Simulation summary

tetragonal ordered Hf0.5Zr0.5C (P4/mmm) | r2SCAN meta-GGA (remark: doubtful: it includes the strain energy of another functional's geometry) | ΔH_mix relative to ZrC (Fm-3m) and HfC (Fm-3m): 3.072 meV atom⁻¹